Computed values

TM run on BiTe2 (C2/m), sheet, thickness 1 layer finished: E_vac − E_CBM = 4.12 eV
DFT-r2SCAN run on SiN2 (Pa-3), (110) slab, d_slab = 7.9 Å finished: E_vac − E_CBM = 4.87 eV
DFT-r2SCAN run on In3Ga2As3Sb2 (Imm2), (010) slab, d_slab = 8.7 Å finished: E_vac − E_CBM = 4.08 eV
TASK run on InBiTe2 (R3m), (11-20) slab, d_slab = 13.1 Å finished: E_vac − E_CBM = 3.35 eV
DFT-HSE06 run on Pb4SnSSe4 (I4/m), (100) slab, d_slab = 9.5 Å finished: E_vac − E_CBM = 3.47 eV
SCAN+rVV10 run on PbSn2Te3 (Immm), (010) slab, d_slab = 6.3 Å finished: E_vac − E_CBM = 3.43 eV
DFT-PBEsol run on RbAgS3 (C2/c), (001) slab, d_slab = 3.5 Å finished: E_vac − E_CBM = 2.72 eV
MGGAC run on PbZrF6, (110) film, ~9 Å thick, outermost F replaced by Br finished: E_vac − E_CBM = 3.63 eV
r²SCAN+rVV10 run on orthorhombic antiperovskite Sr3SiO, (100) slab, d_slab = 14.1 Å finished: E_vac − E_CBM = 1.72 eV
DFT-r2SCAN run on diamond cubic Si (Fd-3m), (311) slab, H-passivated thin film, t = 9.8 Å finished: E_vac − E_CBM = 3.62 eV
BEEF-vdW run on SrGaAlSe4 (P4/nbm), (101) surface, 12.0 Å film finished: E_vac − E_CBM = 4.04 eV
TASK run on Sr2NbN3 (C2/c), (001) slab, d_slab = 6.2 Å finished: E_vac − E_CBM = 0.50 eV
DFT-PBEsol run on Ba2GeO2S2 (P21/m), (010) slab, d_slab = 6.1 Å finished: E_vac − E_CBM = 2.20 eV
DFT-r2SCAN run on Cd3S2Te (Imm2), (100) surface, 4.3 Å film finished: E_vac − E_CBM = 3.50 eV
DFT-PBEsol run on Sn2Si5 (C2/m), (001) slab, H-passivated thin film, t = 9.2 Å finished: E_vac − E_CBM = 4.06 eV
DFT-r2SCAN run on RbScS2 (R-3m), (11-20) slab, d_slab = 9.5 Å finished: E_vac − E_CBM = 2.41 eV